Computed values

the bond-breaking step MoO2Cl2* → MoOCl2* + oxygen adatom on molybdenum (110) with a preadsorbed C2H5 density of 3.6 nm⁻² (lateral cell area: 1.12 nm²) was studied in rev-vdW-DF2 (remark: this method missed its lab check on clean surfaces' barriers; the layer rearranges into a higher form than its reference, and a lower one may exist), where its energy of the transition state relative to the gas-phase reactant equals -4.51 eV and its energy of the transition state less that on the clean surface, both relative to the gas equals 0.19 eV.
Within optB88-vdW//rev-vdW-DF2, HCl(ads) → Cl(ads) + H(ads) on Rh(211) with 5.6 Cl atoms per nm² preadsorbed (lateral cell area: 1.07 nm²) (remark: the same calculation in rev-vdW-DF2 missed its lab check on clean surfaces' barriers; any barrier to entering the layer is left out) is found to have an energy of the transition state relative to the gas-phase reactant of -0.41 eV.
Within optB88-vdW//rev-vdW-DF2, CH3OH(ads) → CH3O(ads) + H(ads) on Ru(0001) at an O precoverage of 5.9 nm⁻² (lateral cell area: 1.02 nm²) (remark: the same calculation in rev-vdW-DF2 missed its lab check on clean surfaces' barriers; any barrier to entering the layer is left out) is found to have an energy of the transition state relative to the gas-phase reactant of 0.00 eV.
the hfac (hexafluoroacetylacetonate) H-loss step Ir(hfac)(CO)2* → Ir(CF3C(O)CC(CF3)O)(CO)2* + H* on Ir(111) precovered with 23.0 B per nm² (1.61 nm² cell, hfac: hexafluoroacetylacetonate) was studied in optB88-vdW//rev-vdW-DF2 (remark: the same calculation in rev-vdW-DF2 missed its lab check on clean surfaces' barriers; the layer has a lower arrangement that the search missed; the surface itself rearranges; the layer rearranges into a higher form than its reference, and a lower one may exist; the search may have missed a lower arrangement of the layer), where its energy of the transition state relative to the gas-phase reactant equals -1.64 eV and its energy of the transition state less that on the clean surface, both relative to the gas equals 0.02 eV.